Calculated properties

compound & symmetry & case & method & remark & result & experimental value \\
\hline
AlB7P8 & P-6m2 & at 6 GPa & PBEsol+D3 & - & calculated VBM–CBM gap 0.00 eV & - \\
potassium tantalum niobium oxide (K3Ta2NbO9) & P4/mmm & +6.75% shear strain between [100] and [001] & GGA-PBE & - & strain energy E_s 18.71 meV per atom; stress in shear 6.904 GPa & - \\
SrCaFeNbO6 & F-43m & at 10 GPa & GGA-PBE & - & V/N 11.2 A^3/atom & - \\
vanadium tin selenide (VSnSe4) & - & freestanding sheet, +1% uniaxial strain along a shortest lattice vector & GGA-PBEsol & - & length of lattice vector a 3.499 Å; lattice parameter b 6.566 Å; nearest-neighbor distance averaged over all atoms 2.524 Å; distance between the outermost atomic planes 3.111 Å; shortest Se–neighbor distance in the first coordination shell 2.470 Å; first-shell Se bond distance (max.) 2.718 Å & - \\
La2PtAlSn2 intermetallic & Imm2 & - & r²SCAN & - & density of states within about 0.2 eV of the Fermi energy 0.589 states/eV per atom & - \\
LaGaO3 & C2/m & - & GGA-PBEsol & - & crystal density 5.755 g/cc; nearest-neighbor distance averaged over all atoms 2.009 Å; length of lattice vector a 13.23 Å; lattice parameter b 3.835 Å; c 5.840 Å; angle β between the conventional lattice vectors a and c 90.75 deg & LaGaO3 (perovskite, Pnma): density 7.208 g/cm³ (from unit-cell volume) \\
tungsten titanium rhenium sulfide (WTi2ReS8) & P-6m2 & +1.6% biaxial strain in the (0001) plane, other dimensions held & GGA-PBE & doubtful: the average over energy may be far from the value at the Fermi level itself, and can even change the other way & density of states within about 0.4 eV of the Fermi energy 0.364 states/eV per atom & - \\
LaLuO3 & P21/m & - & HSE06@PBE & - & calculated direct gap E_g,dir 6.068 eV & LaLuO3 (perovskite, Pnma): optical gap 5.6 eV \\
BaCdVO4 & I4mm & - & GGA-PBEsol & doubtful: it includes the strain energy of another functional's geometry & ΔE_f -2.09 eV/atom & - \\
cobalt palladium silicide (Co2Pd3Si10) & I4/mmm & on the lattice of Co2Ni3Si10 & GGA-PBEsol & - & density of states within about 0.4 eV of the Fermi energy 0.166 states/eV per atom & - \\
GeInSbS4 & I-4m2 & - & optB88-vdW & - & density of states within about 0.2 eV of the Fermi energy 0.101 states/eV per atom & - \\
In3GaSe2S2 & P3m1 & - & PBE+D3(BJ) & - & electron effective mass 0.11 mₑ & - \\